monoclinic Sc2Po3 [No. 12] was studied in r2SCAN+rVV10, where its permittivity at 633 nm (ε1) equals 8.5 and its permittivity at 633 nm (ε2) equals 18.
Within DFT (r2SCAN), AgNiTe [F-43m] is found to have a permittivity at 633 nm (ε1) of 5.5 and a permittivity at 633 nm (ε2) of 5.5.